Simulation summary

magnesium sulfide [F-43m, no. 216] | Slack's formula on r²SCAN+rVV10's elastic constants | Slack-model lattice thermal conductivity κ_L at 300 K: 5.5 W/(m·K)
SrMg(TeO3)2 [Pnma, no. 62] | Slack's formula on r²SCAN's elastic constants | Slack-model lattice thermal conductivity κ_L at 300 K: 0.7 W/(m·K)
TlGeTe2 [P2_1/c, no. 14] | Slack's formula on r²SCAN+rVV10's elastic constants | Slack-model lattice thermal conductivity κ_L at 300 K: 0.2 W/(m·K)
CoAl(BO3)2 [P2/c, no. 13] | Slack's formula on r²SCAN's elastic constants | Slack-model lattice thermal conductivity κ_L at 300 K: 30.0 W/(m·K)
Be2Ge3O8 [Pmn2_1, no. 31] | Slack's formula on r²SCAN's elastic constants | Slack-model lattice thermal conductivity κ_L at 300 K: 15.7 W/(m·K)
Cs2ZnPb [Cmcm, no. 63] | Slack's formula on r²SCAN's elastic constants | Slack-model lattice thermal conductivity κ_L at 300 K: 0.1 W/(m·K)
BaCu2O4 [Fmmm, no. 69] | Slack's formula on r²SCAN+U's elastic constants | Slack-model lattice thermal conductivity κ_L at 300 K: 0.9 W/(m·K)
Hf2TaO2N3 [Cmcm] | Slack's formula on r²SCAN's elastic constants | Slack-model lattice thermal conductivity κ_L at 300 K: 6.9 W/(m·K)